According to r2SCAN+rVV10, an isolated ruthenium adatom on the (110) surface of tungsten subjected to 3% tensile biaxial strain has a shortest distance to an W atom at the most stable adsorption site of 2.40 Å, a height above the topmost atom of the clean surface at the most stable adsorption site of 1.75 Å, a QTAIM (Bader) charge at the minimum-energy site of -0.68 e and an adatom local spin magnetic moment, magnitude, by Hirshfeld analysis at the energetically most favorable site of 0.00 μB.
At the PBEsol ΔSCF on r2SCAN geometries level, Si_{As}-Hᵢ in zinc-blende AsGa (F4̄3m) (charge 0, atom: Ga with 1 Si at 2.38 Å and 3 As at 2.46 Å, 2.4 Å from the defect) (remark: such values missed their lab check, which had only other elements; one k-point can split like atoms by about 0.3 eV) shows a binding-energy shift of the Ga 2p photoemission peak from its position in the defect-free material of -0.26 eV.
At the r2SCAN-D4//ωB97X-D3(BJ) level, the dissociative (e,2e) ionization of gas-phase Al(SH)₂ to SH⁺ and neutral Al(SH) (remark: not checked against measurements) shows a thermochemical threshold Eth(0 K) of 12.94 eV.
At the DFT-PBEsol level, Al/Ta-substituted CaTiO₃ in the perovskite structure (1 Ti-site Al and 1 Ti-site Ta per 8 f.u.) (lowest arrangement found, stress-free, space group P-1) (remark: not checked against measurements) shows a calculated bandgap energy of 2.36 eV.
At the ωB97M-V/SMD//B3LYP-D4 level, HF-induced splitting of SiF₃-OSiH₃ (SiO₂ model cluster) at its Si–O bond with H₃O⁺ as co-reactant under aqueous conditions (3 further explicit waters, etchant at 1 mol/L, its parts already together, an alternative to the lowest path found, associative path) (remark: this method missed its lab check) shows a free energy of activation ΔG_act (25 °C, max. rise from reactants or any prior minimum) of 45.6 kJ/mol.
According to r2SCAN with HSE06 band edges, Ruᵢ in monoclinic ordered Ga₀.₁₂₅Al₀.₈₇₅N (Cm) (an ordered alloy) (remark: a lower state may be missing; an unsure finite-size correction; a charge may not be stable) has a ZPL for capture of a valence-band hole (initial charge state +1) of 3.42 eV, a relaxation energy E_rel (hole capture, initial charge +1) of 1.18 eV, an average phonon energy ⟨ħω⟩ for hole trapping at a defect of charge +1 of 74 meV, a HR factor S, lower limit (h⁺ capture, charge state +1) of 15.9, a classical hole capture barrier from the configuration coordinate diagram (initial charge +1) of 1.07 eV and a photoluminescence linewidth at 300 K for recombination of a valence-band hole with the defect in charge state +1 of 0.74 eV.
According to binary-encounter-Bethe (BEB) theory on Hartree-Fock orbitals with an ωB97M-V threshold, gaseous SnMe(OH)2 (name: dihydroxo(methyl)tin) (remark: not checked against measurements) has a total ionisation cross section σ_ion for 10 eV electrons of 0.224 Å², a total ionisation cross section σ_ion for 12 eV electrons of 0.487 Å², a total ionisation cross section σ_ion for 15 eV electrons of 1.28 Å², a total ionisation cross section σ_ion for 20 eV electrons of 3.39 Å², a total ionisation cross section σ_ion for 30 eV electrons of 6.57 Å² and a total ionisation cross section σ_ion for 50 eV electrons of 9.27 Å².
At the PBEsol on rescaled r2SCAN geometries level, a freestanding (110) thin film (t = 0.51 nm) of cubic Cu (Fm3̄m) (4 atomic layers) (remark: not checked against measurements) shows an excess energy with respect to bulk at 0 K of 0.533 eV/atom and a surface excess energy based on nominal area at 0 K of 1.90 J/m^2.
At the DFT-HSE06 level, polar orthorhombic (Pca21) Hf0.5Zr0.5O2 with Tm on 18.8% of the cation sites and compensating vacancies on 4.69% of the O sites (stress-free, one quasi-random Hf13Zr13Tm6O61 cell, single domain, axis 1 the long one and 3 along the polarization as counted from fluorite) (remark: not checked against measurements; the polar phase is strongly distorted) shows a d33 of -0.4 pm/V, a d31 of 0.6 pm/V, a d32 of -1.6 pm/V, a d15 of 3.0 pm/V, a d24 of 9.6 pm/V and a thin-film piezoelectric coefficient d33,f along c, substrate-clamped of -0.78 pm/V.
At the ωB97X-D3(BJ) level, the gas-phase reaction SiCl(CH3)3 + Si(NH2)4 → Si(CH3)3(NH2) + SiCl(NH2)3 (second reactant: a molecular model of an amino group; surface modeled: silicon nitride) shows a TS entropy at 298 K and 1 bar relative to separated reactants (singlet pathway, step 2 of 2) of -171.1 J/(mol K) and a ΔE_ZPE (separated reactants → transition state of singlet step 2 of 2) of 9.4 kJ/mol.
According to rev-vdW-DF2, CH₂CHOH* dissociation to CH₂COH* + H* at the (111) surface of nickel (remark: not checked against measurements) has a reaction energy with each species adsorbed separately of -0.11 eV.
According to r2SCAN+rVV10, a surface Al atom (bonded to 5 O, and to N of the adsorbate; 1.9 Å below the adsorbate-free surface's top heavy atom) beside intact adsorbed benzotriazole on amorphous Al₂O₃ with 7.2 OH groups/nm² (coverage 0.90 per nm²) (remark: one small patch, and a learned potential made the glass; the surface is metastable, as it has a lower form) has a minimum bond distance r_min(Al–O) of 1.83 Å, a length of the longest aluminum–oxygen bond of 2.13 Å and a substrate–adsorbate bond distance d(Al–N) of 2.11 Å.
According to HSE06 on r2SCAN geometries, an In atom (neighbours O at 1.98, 2.04, 2.09 and 2.10 Å; nearest metal In at 3.06 Å; 2.56 Å from the defect) at an O vacancy (charge +1; the missing O was bonded to 4 In; nearest metals In at 2.1 Å, In at 2.2 Å, In at 2.6 Å, In at 2.6 Å and In at 3.7 Å) in a-InGaZnO (In:Ga:Zn = 3:1:1) (remark: a learned potential made the glass; the structure isn't a minimum in HSE06; it may ionize in a larger cell; this form is never the stable one in HSE06) has a s-like net spin within the atom's PAW radius of 0.004 electrons, a p component of the local spin magnetization in the PAW sphere of 0.000 electrons and a d component of the site-projected spin magnetisation (PAW sphere) of 0.000 electrons.
At the DFT-r2SCAN level, D0a NbPt₃ (r2SCAN structure, axes a < c < b) shows a specific Sharvin conductance, (111) plane of 0.504 ×10¹⁵ S/m².
According to PBE0-D3(BJ)//ωB97X-D3(BJ), the reactant adduct in the vapor-phase protolysis step WOCl₄ + CH₃OH → WO(CH₃O)Cl₃ + HCl (singlet) (remark: not checked against measurements) has a ΔH(298 K) relative to separated reactants of -67.2 kJ/mol.
At the DFT-r2SCAN level, the Al-terminated θ-CuAl₂(110)/C/Al₂-terminated θ-CuAl₂(110) junction with 8.2 C atoms/nm² (listed from the bottom up, close-packed rows parallel) (remark: this method missed its lab check; an idealized interface; the parted faces rebuild; a lower structure may exist) shows a work of separation at the weakest cut of 2.11 J/m^2.